With r²SCAN+rVV10, we obtain for ZnIn2SnN4 [Pmn21, No. 31] a mass per unit volume of 6.78 g/cm3, a signed distance to the hull of all other phases (positive above) of 6 meV per atom and a cohesive energy of 3.85 eV per atom. With r²SCAN+U, we obtain for BiCuO2 [R-3m, No. 166] a mass per unit volume of 7.34 g/cm3 and a signed distance to the hull of all other phases (positive above) of 129 meV per atom. With DFT (r2SCAN), we obtain for ScTi2VB8 [Fmmm, No. 69] a mass per unit volume of 4.46 g/cm3, a signed distance to the hull of all other phases (positive above) of 22 meV per atom, a cohesive energy of 6.59 eV per atom and an electronic density of states at the Fermi level N(EF) of 0.16 per eV per atom. Calculations on Sr3TlGa4Al3Ge16 [P-43n, No. 218] with DFT (r2SCAN) yield a mass per unit volume of 5.31 g/cm3 and a cohesive energy of 3.60 eV per atom. With DFT (r2SCAN), we obtain for MgZnF4 [Cmmm, No. 65] a mass per unit volume of 4.09 g/cm3, a signed distance to the hull of all other phases (positive above) of 2 meV per atom and a cohesive energy of 4.33 eV per atom. Calculations on BaKrF8 [P422, No. 89] with r²SCAN+rVV10 yield a mass per unit volume of 4.42 g/cm3, a signed distance to the hull of all other phases (positive above) of 304 meV per atom and a cohesive energy of 1.95 eV per atom. With DFT (r2SCAN), we obtain for CsBiInCl6 [F-43m, No. 216] a mass per unit volume of 3.56 g/cm3, a signed distance to the hull of all other phases (positive above) of 114 meV per atom, a cohesive energy of 2.85 eV per atom and an electronic density of states at the Fermi level N(EF) of 0.23 per eV per atom. Calculations on V4CrRu [Cmmm, No. 65] with DFT (r2SCAN) yield a mass per unit volume of 7.68 g/cm3, a signed distance to the hull of all other phases (positive above) of 18 meV per atom, a cohesive energy of 4.98 eV per atom and an electronic density of states at the Fermi level N(EF) of 0.44 per eV per atom. Calculations on BiMgO3 [R3, No. 146] with DFT (r2SCAN) yield a mass per unit volume of 7.41 g/cm3, a signed distance to the hull of all other phases (positive above) of 76 meV per atom and a cohesive energy of 4.28 eV per atom. With rev-vdW-DF2, we obtain for CdZnIn4Sn2As8 [P-42m] a mass per unit volume of 5.44 g/cm3 and a signed distance to the hull of all other phases (positive above) of 6 meV per atom. Calculations on Pd3S [Cmcm, No. 63] with DFT (LDA) yield a mass per unit volume of 9.89 g/cm3, a signed distance to the hull of all other phases (positive above) of 11 meV per atom and an electronic density of states at the Fermi level N(EF) of 0.27 per eV per atom. In the lab, Pd3S (Ama2) shows a density of 9.58 g/cm³ (single crystal). With DFT (r2SCAN), we obtain for Pb9Cu4Se9S2 [C2/m, No. 12] a mass per unit volume of 7.67 g/cm3, a signed distance to the hull of all other phases (positive above) of 49 meV per atom and a cohesive energy of 3.41 eV per atom. Calculations on GaSi3C3N [Pm, No. 6] with DFT (r2SCAN) yield a mass per unit volume of 4.03 g/cm3, a signed distance to the hull of all other phases (positive above) of 48 meV per atom and a cohesive energy of 5.96 eV per atom. With r²SCAN+rVV10, we obtain for tetragonal indium monotelluride a mass per unit volume of 6.28 g/cm3, a cohesive energy of 2.95 eV per atom and an electronic density of states at the Fermi level N(EF) of 0.024 per eV per atom. As measured, it has a density of 6.29 g/cm³ (298 K). Calculations on Pb2Se11 [P1] with r²SCAN+rVV10 yield a mass per unit volume of 5.68 g/cm3, a signed distance to the hull of all other phases (positive above) of 38 meV per atom and a cohesive energy of 2.93 eV per atom. With r²SCAN+rVV10, we obtain for MgZnSe2 [Pmc21] a mass per unit volume of 4.25 g/cm3, a signed distance to the hull of all other phases (positive above) of 23 meV per atom and a cohesive energy of 3.35 eV per atom. With DFT (r2SCAN), we obtain for LuYO2(O2) [Cm, No. 8] a mass per unit volume of 7.26 g/cm3, a signed distance to the hull of all other phases (positive above) of 17 meV per atom and a cohesive energy of 6.51 eV per atom. Calculations on CsTi2SbO6 [P-1, No. 2] with DFT (r2SCAN) yield a mass per unit volume of 4.19 g/cm3, a signed distance to the hull of all other phases (positive above) of 26 meV per atom and a cohesive energy of 5.60 eV per atom. With DFT (r2SCAN), we obtain for Li4MgZn12Al12 [I-43m, No. 217] a mass per unit volume of 4.34 g/cm3, a cohesive energy of 2.48 eV per atom and an electronic density of states at the Fermi level N(EF) of 0.195 per eV per atom. With DFT (r2SCAN), we obtain for KNaCa2W2Re2O16 [P2, No. 3] a mass per unit volume of 5.66 g/cm3, a signed distance to the hull of all other phases (positive above) of 19 meV per atom and a cohesive energy of 5.87 eV per atom. With DFT (r2SCAN), we obtain for beta-yttrium disilicate a mass per unit volume of 4.01 g/cm3, a signed distance to the hull of all other phases (positive above) of -23 meV per atom and a cohesive energy of 6.91 eV per atom. Experiment gives it a density of 4.02 g/cm³ (β, theoretical (X-ray) density). With DFT (r2SCAN), we obtain for pyrite-type germanium dioxide a mass per unit volume of 6.72 g/cm3, a signed distance to the hull of all other phases (positive above) of 238 meV per atom and a cohesive energy of 4.77 eV per atom. Experimentally, GeO2 (amorphous) has a density of 3.64 g/cm³. Experimentally, GeO2 (tetragonal, P42/mnm) has a cohesive energy of 4.9919 eV per atom (0 K). Calculations on Al2HfO5 [P21/c, No. 14] with DFT (r2SCAN) yield a mass per unit volume of 5.79 g/cm3 and a cohesive energy of 6.88 eV per atom. Calculations on ScNbB4 [Immm, No. 71] with DFT (r2SCAN) yield a mass per unit volume of 5.30 g/cm3, a signed distance to the hull of all other phases (positive above) of 16 meV per atom, a cohesive energy of 6.83 eV per atom and an electronic density of states at the Fermi level N(EF) of 0.13 per eV per atom. With r²SCAN+rVV10, we obtain for Hg3Cd3Zn2S8 [R3m, No. 160] a mass per unit volume of 5.82 g/cm3, a signed distance to the hull of all other phases (positive above) of 27 meV per atom and a cohesive energy of 2.74 eV per atom. With DFT (r2SCAN), we obtain for Tl2Sb2O(PO4)2 [P21] a mass per unit volume of 5.33 g/cm3 and a cohesive energy of 4.58 eV per atom. With DFT (r2SCAN), we obtain for Li3SnSb3Te6Se [R3, No. 146] a mass per unit volume of 5.52 g/cm3, a signed distance to the hull of all other phases (positive above) of 44 meV per atom and a cohesive energy of 2.77 eV per atom. Calculations on BeGeB2P4 [I-4] with DFT (r2SCAN) yield a mass per unit volume of 3.29 g/cm3, a signed distance to the hull of all other phases (positive above) of 85 meV per atom and a cohesive energy of 4.53 eV per atom. With DFT (r2SCAN), we obtain for LuBi3O6 [P1, No. 1] a mass per unit volume of 9.45 g/cm3 and a cohesive energy of 4.68 eV per atom. With DFT (r2SCAN), we obtain for PbMo6O12 [R-3, No. 148] a mass per unit volume of 6.63 g/cm3, a signed distance to the hull of all other phases (positive above) of 177 meV per atom and a cohesive energy of 5.53 eV per atom. Calculations on CsLaCd2Te2S2 [R-3m, No. 166] with r²SCAN+rVV10 yield a mass per unit volume of 4.99 g/cm3, a signed distance to the hull of all other phases (positive above) of 50 meV per atom and a cohesive energy of 3.69 eV per atom. With r²SCAN+rVV10, we obtain for lithium indium diselenide [Fd-3m, No. 227] a mass per unit volume of 5.46 g/cm3, a signed distance to the hull of all other phases (positive above) of 36 meV per atom and a cohesive energy of 3.41 eV per atom. Measurements on LiInSe2 (orthorhombic, Pna21) find a density of 4.47 g/cm³.